Calculated properties

GGA-PBEsol gives NaYO₂ [P6₃/mmc, hexagonal] (-1% uniaxial strain along [11-20]) a strain energy per atom of 0.899 meV atom⁻¹ and a uniaxial stress σ (positive in tension) of -2.085 GPa. HSE gives wurtzite InSb (+3.6% shear strain between [1-100] and [0001]) (remark: doubtful: the gap is so narrow that the bands may be crossed or inverted) a computed bandgap of 0.1 eV. Experimentally, unstrained InSb (sphalerite, F-43m) has a band gap of 0.18 eV (at Γ). HISS predicts that Ti₂Ag₄Ni₂B [I4/mmm, tetragonal] (on the lattice of Ti2Rh4Ni2B) has a DOS within ~0.2 eV of EF of 0.299 states/eV per atom, a spin polarization P close to the Fermi level of 25.35 % and a maximum local spin moment of 1.482 μ_B. GGA-PBEsol gives Pb₄S₃Te [C2/m, monoclinic] a computed bandgap of 0.3 eV. GGA-PBEsol predicts that SrSnSe₂ [R3̄m, rhombohedral] has a hole conductivity effective mass (directional harmonic mean) of 0.300 m_e. GGA-PBEsol gives Ca₂AuP [Fm3̄m, cubic] a ν (Hill average) of 0.256, a longitudinal sound velocity vl (polycrystalline) of 4.291 km/s, a vt (polycrystal) of 2.457 km/s and a ΘD (elastic) of 290.8 K. r²SCAN predicts that Ti₃Mo₂WB₆ [C2, monoclinic] (remark: without LO-TO splitting) has a highest phonon wavenumber at q = 0 (without LO–TO splitting) of 723 1/cm. SevenNet-0 (machine-learned potential) predicts that HfV2Mn3 [P4/mmm] has a volume per atom of 13 Å3/atom.